According to DFT-r2SCAN, Ag₄Ga₄Mg₃ in C2/m, monoclinic has an unscreened Drude plasma energy of 5.90 eV, a minimum unscreened plasma energy over polarizations of 4.74 eV, an energy of the lowest plasmon mode of 11.20 eV, a −ε′/ε″ (633 nm) of 0.49, a solar absorptivity of the opaque material of 25 % and a daylight transmittance of a 10 nm film of 16 %.
At the r²SCAN+rVV10 level, PdC₁₀N₂H₈Br₂Cl₂ in P1̄, triclinic shows a ⟨V_Bader⟩(N) of 11.9 Å^3, a ⟨V_Bader⟩(H) of 6.1 Å^3, a ⟨V_Bader⟩(Pd) of 18.7 Å^3, a ⟨V_Bader⟩(C) of 10.4 Å^3, a ⟨V_Bader⟩(Br) of 34.7 Å^3 and a ⟨V_Bader⟩(Cl) of 31.0 Å^3.
According to DFT-r2SCAN, MgMn2Se3 in Immm has a mean atomic volume of 20.2 Å^3/atom.
According to DFT-r2SCAN, Mg₂Sc₇ in P3̄1m, trigonal has an electronic DOS at the Fermi energy of 0.89 per eV per atom.
At the DFT-r2SCAN level, C₂Ga₂MnNb₃ in P3m1, trigonal shows a magnetization of 0.31 T and a spin polarization at the Fermi level of -23 %.
At the DFT-r2SCAN level, BaNi₂Si₂ in P4/nmm, tetragonal shows an interband imaginary permittivity ε″ at 3 eV of 7.9 and an interband imaginary permittivity ε″ at 5 eV of 7.8.
According to r²SCAN+rVV10, Sc3SBr4Cl3 in P3m1 has a valence-band hole effective mass within the ab plane of 2.6 m₀ and a c-axis hole effective mass of 6.5 m₀.
At the r²SCAN+rVV10 level, La₃P₄Y in Cmmm, orthorhombic shows an Y–P nearest-neighbor distance of 2.92 angstrom and a La–P nearest-neighbor distance of 2.98 angstrom.